Computed values

According to DFT (PBEsol), orthorhombic In2Pt3Hf3Sb (space group Imm2) has a crystallographic density Dx of 12.89 g/cm³, a formation energy with respect to competing phases of 32 meV atom⁻¹ and a density of states at the Fermi energy of 0.73 per eV per atom.

At the DFT (r2SCAN) level, orthorhombic Cs3SbO5 (space group P212121) (no spin) shows a crystallographic density Dx of 4.80 g/cm³ and a cohesive energy of 3.52 eV per atom.

According to DFT (r2SCAN), Mn2Fe6N9H (space group R3m) has a crystallographic density Dx of 5.17 g/cm³, a formation energy with respect to competing phases of 91 meV atom⁻¹, a cohesive energy of 4.60 eV per atom and a density of states at the Fermi energy of 0.17 per eV per atom.

At the DFT (r2SCAN) level, trigonal PbPt8 (space group P-31m) shows a crystallographic density Dx of 20.31 g/cm³, a formation energy with respect to competing phases of 72 meV atom⁻¹, a cohesive energy of 5.36 eV per atom and a density of states at the Fermi energy of 1.25 per eV per atom.